Calculated properties

We ran HISS on a regular Ge-Ge bond near the nitrided GeO<sub>2</sub>/Ge(001) interface (a-GeO<sub>2</sub> side, 0.1 Å from interface 2, local coordination 3 Ge + 1 O) (remark: one site in one model; one charge is only metastable; the same calculation in HSE06 missed its lab check) and found that its (0/-2) charge transition level above the Ge VBM is 1.64 eV.